Computed values

At the HSEsol level, the (100) surface of CsPb2F5 [I4/mmm] (4.7 Å film) (remark: doubtful: the cells may differ in a second way, such as a distortion that only some of them made, so their differences needn't come from the stated change) shows a calculated energy band gap of 5.75 eV.